Within r2SCAN+rVV10, the etch step (*Br)(*P)InBr2 → the surface without it + InBr3(g) (InBr3 leaving; once the site has reacted with 3 Br2) on InP (110) surface, no adsorbates (1.47 nm² cell) is found to have a ΔE_ZPE for the reaction to the separated products of -0.02 eV. an antipolar Pbca Hf0.5Zr0.5O2 (001) slab in vacuum (6 cation layers) (indexed on a 10.0 × 5.2 × 5.1 Å cell, Hf and Zr in alternate planes, bare, doped with 2 N for O and 1 O vacancy per 53 Å² cell, dopants in the middle layers) was studied in one-shot HSE06 on r2SCAN+rVV10 orbitals and geometries (remark: not checked against measurements; the doped film is only metastable; includes a lasting rearrangement of the host; the k-mesh can miss a band edge), where its depth of the valence band maximum below the higher of the two surface vacuum levels equals 7.71 eV, its surface ionization potential on the side where the vacuum level lies lower equals 7.23 eV, its electron affinity (EA) at the higher-vacuum-level face equals 3.18 eV, its χ (surface with lower E_vac) equals 2.70 eV and its computed Eg (counting any surface states) equals 4.53 eV. An O atom (bonded to 2 Ga and 1 Zn; 3.29 Å from the defect) at an O vacancy holding two H (charge 0; as two H on metals; the missing O was bonded to 3 Ga; nearest metals Ga at 1.8 Å, Ga at 2.1 Å, Ga at 2.2 Å, Zn at 3.4 Å and Ga at 3.5 Å) in a-GaZnO (Ga:Zn = 2:1) was studied in r²SCAN (remark: not checked against measurements; a learned potential made the glass; with the core hole its sign may differ), where its O 1s BE shift (initial state only) vs. mean O BE of the defect-free film equals -0.14 eV and its O 1s binding energy shift in the initial-state approximation, relative to the same atom without the defect equals 0.06 eV. N on Ge's site with added H near the interface of pseudomorphic Si0.5Ge0.5 on Si(001) (3.1 Å into the Si0.5Ge0.5 from interface 1) was studied in HSE (remark: one site in one model; the passivant doesn't stay bonded at the defect), where its integrated spin density in charge state -2 equals 0.00 Bohr magnetons. the N_O substitutional defect near the Al2O3/Al0.25Ga0.75N(0001) interface (0.7 Å into the amorphous Al2O3 from interface 1, the Ga face, (0001), of Al0.25Ga0.75N against Al2O3, at a site bonded to 2 Al + 1 Ga) was studied in HSE (remark: one site in one model; this method missed its lab check), where its trap energy ET − Ev in Al0.25Ga0.75N band-edge reference, vertical transition 0 → -1 equals 3.52 eV, its Franck-Condon relaxation energy in charge state -1 after the vertical transition from 0 equals 1.08 eV, its trap energy ET − Ev in Al0.25Ga0.75N band-edge reference, vertical transition -1 → 0 equals 1.31 eV, its Franck-Condon relaxation energy in charge state 0 after the vertical transition from -1 equals 1.14 eV and its configuration coordinate displacement ΔQ for the 0/-1 transition equals 2.2 amu^½ Å. Within ωB97M-V/SMD//B3LYP-D4 with no outer waters, the aqueous conversion of [NbO(C2H4NO2)(C2H5NO2)(OH)2] (distorted octahedral, singlet, ligand bound by 1 amine N and 2 carboxyl O, protonated at amine N) to [NbO(C2H4NO2)2(OH)(H2O)] (pentagonal bipyramidal, singlet, ligand bound by 2 amine N and 2 carboxyl O) (balanced by liquid water; ligand, in any protonation state: glycinate) (remark: not checked against measurements) is found to have a ΔG⦵ at 25 °C of 2.4 kJ mol⁻¹. Within rev-vdW-DF2, an ordered monolayer of the alcohol C18H38O (R-OH → RO* + H*, R = octadecyl, H* on a surface anion) on bare β-Ga2O3(010) (1.46 molecules per nm², 1 per cell) (remark: this kind of calculation missed its lab check; such changes were mostly too negative; includes a rearrangement of the surface) is found to have a change in work function after coating, taken as the vacuum-level step with band bending neglected of -0.15 eV. The Mg_In-W_In associate in bixbyite In2O3 (in its lowest form at each charge) was studied in HSE (remark: not checked against measurements), where its relaxation volume in charge state +2 with the Fermi level at the valence band maximum equals -5.6 Å^3, its defect relaxation volume in charge state +2 at EF = E_CBM equals 6.2 Å^3, its (dE_f/dε_∥)_min over orientations, (001) biaxial strain, tension positive, q = +2, EF = E_VBM equals 52 meV/%, its (dE_f/dε_∥)_max over orientations, (001) biaxial strain, tension positive, q = +2, EF = E_VBM equals 73 meV/%, its lowest slope of formation energy vs. tensile strain among defect orientations, uniaxial stress along [110], charge +2, Fermi level at the valence band maximum equals 11 meV/% and its max. dE_f/dε over orientations (uniaxial stress ∥ [110], tensile ε > 0, q = +2, EF = E_VBM) equals 28 meV/%. Within PBEsol on r2SCAN geometries, interstitial Zn diffusion in NbSi2 (P6_222, no. 180) (remark: not checked against measurements) is found to have a migration barrier Em (∥ [100]) of 0.76 eV, an activation energy for migration in three dimensions of 1.17 eV and a formation energy of the highest transition state for Zn migration, referenced to bulk Zn of 4.10 eV. cubic SrTiO3 (Pm-3m) with Y/(Y+Sr) = 12.5% (2.1×10²¹ cm⁻³) (periodic array of neutral dopants, at the undoped r2SCAN lattice, no spin-orbit coupling) was studied in HSE06 on r2SCAN geometries (remark: this method missed its lab check; forms that distort the whole host were lower), where its computed ΔEg (undoped host, same electron density, jellium background) equals 0.125 eV, its optical effective mass for the same electron doping modelled by a uniform neutralising background instead of dopants equals 0.715 m₀ and its bare plasma energy of the jellium-doped host at the same electron density equals 2.01 eV. An Au_Ga center in Ga7AlAs8 (F-43m, no. 216) (an ordered alloy, on the 4a site with 4 As neighbours at a mean 2.46 Å) was studied in r²SCAN (remark: this charge state isn't settled), where its Q_Bader(Au), q = 0 equals -0.24 e. Within r2SCAN+rVV10, polar orthorhombic (Pca21) Hf0.75Zr0.25O2 with Ga on 6.25% of the cation sites and compensating vacancies on 1.56% of the O sites (stress-free, one quasi-random Hf23Zr7Ga2O63 cell, uniform polarization reversal with the polar and spacer layers swapping roles) (remark: the band's highest image may be no saddle; another path to the same state is lower) is found to have a transition-state cell volume normalized per cation site of 35.63 Å^3 and a computed Eg (at the transition state) of 3.94 eV. the reaction Al(CH3CH(CH2)CH3)3* → Al(CH3CH(CH2)CH3)2* + CH3CH(CH2)CH3* on Al/Sc-terminated Al3Sc(111) precovered with 2.0 (MeCp) per nm² (2.03 nm² cell) was studied in harmonic transition-state theory on RPBE//rev-vdW-DF2 (remark: the surface itself rearranges; may be too fast, as any rise to the separated fragments isn't counted; the reactant is unbound in this method, so this means little), where its log10 of the forward rate constant in s⁻¹ at 200 °C equals 7.7, its log10 of the forward rate constant in s⁻¹ at 300 °C equals 8.4 and its log10 of the forward rate constant in s⁻¹ at 400 °C equals 8.9. Ti transport along the coincidence interface of Cu(111) with TaN(0001) of WC type, Ta-terminated (matched at 4:3 surface cells, rotated by 30°, TaN strained by -0.6% and -0.6%) was studied in RPBE (remark: the same calculation in r2SCAN missed its lab check; an idealized interface), where its segregation energy referenced to the solute's lowest-energy site in bulk Cu (negative values favor segregation) equals -0.36 eV. Within r²SCAN, the N_O-V_O associate in cubic Y2O3 (Ia-3, no. 206) (charge -1, C1 symmetry, atom: the defect's N, with 4 Y as neighbours) is found to have a largest eigenvalue of the on-site force-constant matrix (all other atoms held fixed) of 16.3 eV/Å², an intermediate principal value of the onsite force-constant tensor Φii (all other atoms clamped) of 13.2 eV/Å² and a minimum principal value of the onsite force-constant tensor Φii (all other atoms clamped) of 9.68 eV/Å². Within PBEsol ΔSCF on HSE06 geometries, a Zn atom (bonded to 2 O at 2.07 to 2.19 Å and 1 Hf at 3.23 Å; 1.7 Å from the defect's centre; 1.9 Å into the amorphous HfO2 from the interface) at an O vacancy (charge 0; 3.1 Å into the amorphous HfO2 from the interface) in a stack of HfO2 on InGaZn4O7 (both amorphous) (remark: atoms' shifts narrowly missed their lab check; one small model of the interface; includes a wider rearrangement of the stack) is found to have a Zn 2p core-level shift relative to the same atom in the defect-free structure of -0.44 eV, a Zn 2p ΔBE, initial-state part (with defect minus without, same atom) of 0.34 eV and a final-state (screening) contribution to the Zn 2p binding energy shift relative to the same atom in the defect-free structure of -0.78 eV. Within r2SCAN on HSE06 geometries, a Mn_Al center in wurtzite AlN (charge 0, spin 2, about C3v symmetry, nucleus: Mn with 4 N at 1.91 to 1.99 Å, part of the defect and with the most spin) (remark: transition-metal guests' couplings missed their lab check; the orbital term is left out, and may be large) is found to have a ⁵⁵Mn isotropic hyperfine coupling constant of -73.8 MHz and an A_aniso(⁵⁵Mn) (A∥ = A_iso + 2A_aniso) of -30.4 MHz. a normal Si-Si bond with an extra H atom near the interface of SiO2 on the (001) face of Si0.5Ge0.5 strained to Si (1.6 Å into the Si0.5Ge0.5 from interface 1) was studied in r²SCAN (remark: one site in one model; its depth differs with its charge; this method missed its lab check), where its length of the Si-H bond, charge -1 equals 1.527 angstrom, its silicon–hydrogen harmonic stretching wavenumber, charge state -1 equals 1920 cm⁻¹, its anharmonic ν̃(Si–H) stretch, charge state -1 equals 1838 cm⁻¹, its harmonic Si-D bond-stretching wavenumber, charge state q = -1 equals 1382 cm⁻¹ and its ν_anh(Si-D), charge -1 equals 1339 cm⁻¹. the aqueous cleavage of the Si-O bond of Si(OH)3-OB(OH)3⁻ (a cluster model of borosilicate glass) by H3PO4 with H3O⁺ (3 further explicit waters, etchant at 1 mol/L, its parts already together, associative path) was studied in B3LYP-D4/C-PCM (remark: this method missed its lab check), where its ΔG(lower → upper point) at T = 25 °C using the barrier-determining pair from ωB97M-V equals 69.1 kJ mol⁻¹. Within harmonic transition-state theory on RPBE//rev-vdW-DF2, Mo(N(CH3)2)3* → Mo(N(CH3)2)2* + N(CH3)2* on the Si-terminated Mo5Si3(110) surface is found to have a log10 of the forward rate constant in s⁻¹ at 200 °C of 13.0, a log10 of the forward rate constant in s⁻¹ at 300 °C of 13.1, a log10 of the forward rate constant in s⁻¹ at 400 °C of 13.1 and a log10 kb (s⁻¹ per site, unit coverages) at 300 °C of -0.6. Vacancy-mediated migration of Rh in MoSi2 (I4/mmm, no. 139) (starting from Rh on Si's site and a vacancy of Si, whose lowest pair has Rh moved to Mo's site) was studied in PBEsol on r2SCAN geometries (remark: not checked against measurements; may not be converged with the cell's size; the host rearranges differently round the pair and the lone vacancy), where its vacancy–solute binding energy, positive for attraction equals 0.85 eV. interstitial boron just below the ruthenium (10-10) surface (1.4 B atoms/nm², most stable site up to 2.15 Å deep) was studied in r2SCAN+rVV10 on rescaled rev-vdW-DF2 geometries (remark: the same calculation in rev-vdW-DF2 missed its lab check on pure metals; a host atom moved far off its site), where its incorporation energy of B with μ_B = E(BH3) − 3/2 E(H2) (gas-phase molecules, negative when exothermic) equals -0.62 eV and its energy relative to adsorbed B equals 0.79 eV. Interstitial B diffusion in MoP (P-6m2, no. 187) (in the slowest direction, within the (001) plane) was studied in r2SCAN+rVV10 + harmonic transition-state theory on rescaled r2SCAN geometries and vibrations (remark: not checked against measurements; most of the impurity would be trapped at vacancies, so a measured diffusivity would be lower), where its log10 of the diffusion coefficient in m²/s at 100 °C equals -29.9, its log10 of the diffusion coefficient in m²/s at 400 °C equals -19.5, its log10 of the diffusion coefficient in m²/s at 800 °C equals -14.7, its Arrhenius activation energy Ea of diffusion at 400 °C equals 1.72 eV and its log₁₀[D₀/(m² s⁻¹)] at 400 °C equals -6.6. Within binary-encounter-Bethe (BEB) theory on G0W0 levels//ωB97X-D3(BJ), gaseous AlH2(OSiH3) (name: dihydrido(siloxo)aluminium) (remark: not checked against measurements) is found to have a total ionization cross section at an incident electron energy of 100 eV of 9.03 Å², a total ionization cross section at an incident electron energy of 200 eV of 6.96 Å², a total ionization cross section at an incident electron energy of 500 eV of 3.99 Å² and a total ionization cross section at an incident electron energy of 1000 eV of 2.39 Å². The etch step (*Ge)2(*GeH)Si(OH) + H2O(g) → (*Ge)2Si(OH)2 + *GeH2 (H2O breaking the Si-Ge dimer bond) on dimer-reconstructed (100) face of Si0.5Ge0.5 with OH bound to each dimer's silicon atom and H to its germanium partner, alternating sides along the row (at the Si that starts bonded to O at 1.66, Ge at 2.39, Ge at 2.39 and Ge at 2.46 Å, whose 2.46 Å bond breaks, 1.22 nm² cell) was studied in r2SCAN+rVV10 (remark: one random arrangement of the alloy), where its barrier ZPE correction (referenced to the adsorbed initial state) equals -0.05 eV, its ΔE_ZPE of the transition state vs. separated reactants equals 0.06 eV, its ΔE_ZPE of adsorption into the pre-reaction state equals 0.11 eV and its ZPE correction to the reaction energy (separated reactants → product) equals 0.00 eV. A C atom (in C5HF6O2; bonded to O and 2 C) of reacted hexafluoroacetylacetone (enol) (split into C5HF6O2 (on Hf and O) and H (on O)) on bare m-HfO2(001) surface (coverage 0.95 per nm²) was studied in r2SCAN ΔSCF on r2SCAN+rVV10 geometries (remark: not checked against measurements; the surface is metastable, as it has a lower form; other products may be lower), where its C 1s binding energy shift relative to C bonded to O and 2 C in gas-phase Hhfac (heavy-atom neighbors at 1.31, 1.36 and 1.52 Å) equals -2.62 eV, its initial-state part of the C 1s shift (relative to C bonded to O and 2 C in gaseous Hhfac, 1.31, 1.36 and 1.52 Å from its heavy neighbours) equals -1.43 eV and its final-state (screening) part of the C 1s shift (relative to C bonded to O and 2 C in gaseous Hhfac, 1.31, 1.36 and 1.52 Å from its heavy neighbours) equals -1.19 eV. Within r2SCAN+rVV10, the reaction SnH2* → SnH* + H* (decomposition of an adsorbed fragment; the group's H moves to a surface Ge atom that is bonded to its site) bridging neighbouring atoms of two dimers in one row (Ge and Ge) on otherwise clean germanium (001)-(2×1) surface (2.56 nm² cell) (remark: this method missed its lab check on barriers; a state with two lone dangling bonds may have a lower, spin-polarized form; the surface rearranged as it relaxed) is found to have an activation energy of 0.60 eV and a reverse barrier height Eb,rev of 1.44 eV. Within HISS, a C dangling bond (backed by three Si) with added H near the interface of SiO2 on the polar faces of 4H-SiC (model 4) (0.9 Å into the 4H-SiC from interface 2, the C face, (000-1), of 4H-SiC against SiO2) (remark: one site in one model; a lower structure may be missing; the same calculation in HSE06 missed its lab check) is found to have a defect passivation energy (products minus reactants) for a molecular H2 reservoir, with EF midway between the VBM and CBM of 4H-SiC of -2.14 eV. CoAl (Pm-3m, no. 221) (in tension along [100], other stresses relaxed) was studied in GGA-PBEsol (remark: the same calculation in r2SCAN missed its lab check; in r2SCAN an instability sets in before the peak), where its ideal tensile strength (first maximum of the true stress) equals 46.2 GPa. Within r2SCAN + T-matrix and Boltzmann transport, a Pd_C center in 4H-SiC (P6_3mc, no. 186) (4H polytype, hexagonal (h) C site, neutral, averaged over directions) (remark: this method missed its lab check) is found to have a defect density required to reduce the lattice thermal conductivity by 10% at 300 K of 1.2e+18 cm^-3 and a defect density required to reduce the lattice thermal conductivity by 50% at 300 K of 3.2e+19 cm^-3. Within BEEF-vdW on rev-vdW-DF2 geometries, an ordered monolayer of the alcohol C4H10O (R-OH → RO* + ½ H2, R = butyl) on bare Ir(111) (5.24 molecules per nm², 1 per cell) (remark: not checked against measurements) is found to have a work function of the bare surface of 5.72 eV. The Zr_La-V_O associate in hexagonal La2O3 (P-3m1, no. 164) (charge +2, spin 1/2, on the O site with 4 La at a mean 2.39 Å, about C3v symmetry, nucleus: O with 6 La at 2.63 to 2.80 Å, 2.63 Å from the atom with the most spin, mean of 3 alike) was studied in HSE, where its isotropic hyperfine parameter a for ¹⁷O equals -4.01 MHz, its anisotropic ¹⁷O hyperfine coupling constant b (A∥ = a + 2b) equals -1.47 MHz, its ¹⁷O nuclear quadrupole coupling e²Qq/h equals 0.55 MHz, its asymmetry of the EFG tensor equals 0.68, its site spin magnetisation (Voronoi-cell integration) equals 0.037 electrons and its p-projected spin magnetization within the atom's PAW sphere equals 0.004 electrons.